compound  system  functional  remark  oxygen 1s ionisation energy referred to the adsorbate-free surface's vacuum level after calibration against a single measured line [eV]  O 1s chemical shift referenced to the substrate's own O 1s line [eV]
α-quartz SiO$_2$(0001) surface at a geminal hydroxyl coverage of 9.7 nm⁻²  surface O atom (bonded to H and Si, and to Al of the adsorbate; donating an H bond to O; level with the adsorbate-free surface's top heavy atom) beside intact adsorbed AlMe2(OiPr), at a coverage of 0.70/nm²  HSE06 ΔSCF on r2SCAN+rVV10 geometries  its lab check passed, but had no case like this  538.98  1.00
clean ($\bar{1}$11) face of HfO$_2$ in the monoclinic phase  surface O atom (bonded to 2 Hf, and to Si of the adsorbate; level with the adsorbate-free surface's top heavy atom) beside intact adsorbed SiCl4, at a coverage of 0.76/nm²  PBEsol ΔSCF on r2SCAN+rVV10 geometries  its lab check passed, but had no case like this; at best metastable, as a reacted form is lower  535.99  0.34
hydroxyl-covered (0001) face of alpha-Al$_2$O$_3$ bearing 15.3 bridged OH groups per square nanometre  surface O atom (bonded to H and 2 Al, and to Zn of the adsorbate; donating 2 H bonds to O; level with the adsorbate-free surface's top heavy atom) beside intact adsorbed ZnEt2, at a coverage of 0.73/nm²  PBEsol ΔSCF on r2SCAN+rVV10 geometries  its lab check passed, but had no case like this  535.76  1.42
amorphous InGaZnO$_4$ with 6.9 OH groups/nm²  surface O atom (bonded to 2 Zn, and to Si of the adsorbate; 1.1 Å below the adsorbate-free surface's top heavy atom) beside intact adsorbed SiHCl3, at a coverage of 0.86/nm²  PBEsol ΔSCF on r2SCAN+rVV10 geometries  its lab check passed, but had no case like this; one small patch, and a learned potential made the glass; the surface is metastable, as it has a lower form; at best metastable, as a reacted form is lower; a bond of the surface opens  535.74  1.09